compound	functional	unrelaxed separation energy per unit area [J m-2]	interlayer distance [Å]	work function Φ of the contact [eV]	sheet-induced vacuum level shift [eV]
VS2/ML InSe junction	r2SCAN+rVV10	0.258	3.32	5.68	-0.258
monolayer MoSSe (S side down) on VTe2	r2SCAN+rVV10	0.291	3.50	4.83	-0.587